First-principles data

Calculations on a neutral C-on-B antisite in NpB2C [R-3m] (24-atom cell) with DFT-LDA yield an electronic density of states near the Fermi level (within about 0.4 eV) of 1.332 states/eV per atom, a spin polarization near EF of 66.14 %, a total spin magnetic moment of the cell of 18.34 Bohr magnetons and a largest atomic spin magnetic moment of 2.772 Bohr magnetons. Calculations on a (10-10)-oriented surface of RhPt2Ga2 [P-3m1] (10.7 Å thick) with HSE12 (remark: doubtful: it includes the strain energy of another functional's geometry) yield a surface energy σ of 2.05 J/m^2. Calculations on a (0 1 0)-oriented surface of Pb4SnSe2Te3 [Cm] (8.9 Å thick) with PET-OMAD-S (machine-learned potential) yield a surface energy σ of 0.30 J/m^2. With GGA-PBEsol, we obtain for a tungsten substitutional on palladium (W_Pd) (site 2 of 2) in TiAl3-type Pd3In (1-in-24 replacement) a substitution energy of 1.94 eV. With GGA-PBEsol, we obtain for a neutral carbon interstitial defect (C_i) in Y3O [P6322] (calculated in a cell of 24 atoms) an electronic density of states near the Fermi level (within about 0.4 eV) of 1.059 states/eV per atom. With WC, we obtain for a manganese substitutional on chromium (Mn_Cr) in CrTaC2 [R-3m] (doped with 14.3% manganese) an electronic density of states near the Fermi level (within about 0.4 eV) of 0.546 states/eV per atom, a spin polarization near EF of 27.01 %, a total spin magnetic moment of the cell of 11.16 Bohr magnetons and a largest atomic spin magnetic moment of 2.022 Bohr magnetons. Calculations on a (001) slab of LaBiO4 (approximately 10 Å thick, indexed in the unit cell of the ordered structure) with GGA-PBEsol yield a unit-cell parameter a of 7.396 Å, a cell length b of 11.49 Å, a mean nearest-neighbour (NN) spacing of 2.135 Å and a vertical height h between the lowest and highest atoms of 9.467 Å. Calculations on a (10-10) slab of Ti2Rh3Cu (~7 Å slab cut parallel to the {211} planes of the cubic parent structure) with HSE yield an electronic density of states near the Fermi level (within about 0.2 eV) of 0.559 states/eV per atom. Calculations on an arsenic substitutional on sulfur (As_S) (next to 2 Cu and 2 Fe) in CuFe2S3 [Pnma] (1-in-12 replacement) with optB88-vdW (remark: doubtful: the run may have ended in a false, metastable or unconverged electronic or spin state) yield an electronic density of states near the Fermi level (within about 0.4 eV) of 0.705 states/eV per atom. With DFT-LDA, we obtain for neutral aluminum on the copper site (Al_Cu) in Rh3CuAl4 [Pmmm] (calculated in a cell of 32 atoms) an electronic density of states near the Fermi level (within about 0.4 eV) of 0.314 states/eV per atom. Calculations on a (0 1 0)-oriented surface of TlFeBr3 [Pnma] (5.7 Å thick) with GGA-PBEsol yield an ionisation energy of 5.27 eV. Calculations on the (100) surface of InAu3Sn [Pmmn] (5.5 Å film) with r²SCAN yield a surface energy σ of 0.64 J/m^2. With HSE, we obtain for a neutral gallium monovacancy (V_Ga) (site 1 of 4) in La2NiGa10 [I4/mmm] (26-atom supercell, referenced to the pure elements) (remark: doubtful: it includes the strain energy of another functional's geometry) an E_form of 0.47 eV. Calculations on the neutral calcium self-interstitial (Ca_i) in CaPS3 [R-3] (40-atom supercell, referenced to the pure elements) with rVV10 yield an E_form of -1.02 eV. With GGA-PBEsol, we obtain for BaNi2Ga2 [I4/mmm] a mean atomic volume of 18.3 Å3/atom. With vdW-DF2, we obtain for a copper substitutional on platinum (Cu_Pt) (4-fold site) in Sr2MnPt3Si4 [C222] (1-in-9 replacement) an electronic density of states near the Fermi level (within about 0.4 eV) of 0.541 states/eV per atom, a spin polarization near EF of -6.76 %, a total spin magnetic moment of the cell of 8.306 Bohr magnetons and a largest atomic spin magnetic moment of 2.840 Bohr magnetons.